First-principles data

## hcp Au in P63/mmc
PBE results
remark: doubtful
density of states within about 0.4 eV of the Fermi level: 0.301 states/eV per atom